First-principles data

PBEsol gives a single Mo adatom on Ti(0001) (remark: the program warned about an electronic state; functionals disagree on its spin) a nearest-neighbour distance to Ti at the saddle point for the most facile hop of 2.20 angstrom, a saddle-point height over the outermost atom of the clean surface, lowest-energy hopping path of 1.54 angstrom and an unsigned Hirshfeld spin moment of the adatom in the transition state for the easiest hop of 0.01 μB.